First-principles data

Within r2SCAN+rVV10, CaAl2Si2-type BaCd2As2 is found to have an incompressibility of 53 GPa.
Within r2SCAN+rVV10, Bi17 Se2 (R-3m) is found to have an incompressibility of 36 GPa.